DFT results

Within DFT (LDA), Mn2PtNi (110) (#47) (thickness t = 6.2 Å) (remark: doubtful) is found to have an E_surf of 2.65 J m-2.
Within DFT-r2SCAN, Co6MoSi6 (10-11) (#191) (thickness t = 11.0 Å) (remark: doubtful: it includes the strain energy of another functional's geometry) is found to have an E_surf of 2.31 J m-2.